Simulation summary

- CrNbTa₄ (#123): r2SCAN volume 17 Å³ per atom
- O₁₂Pu₃Tl₂Zn (#12): r2SCAN volume 17 Å³ per atom
- La7Pt4Au (Cm): r2SCAN volume 30 Å³ per atom
- Cu₂HgMnSe₄ (#121): r2SCAN volume 23 Å³ per atom
- CaIn₇Ir₂ (#139): r2SCAN volume 23 Å³ per atom
- Al₂Sc₅Zr (#55): r2SCAN volume 22 Å³ per atom
- BiMnO₆Sn (#7): r²SCAN+U volume 12 Å³ per atom
- CoIrMn₆ (#38): r2SCAN volume 14 Å³ per atom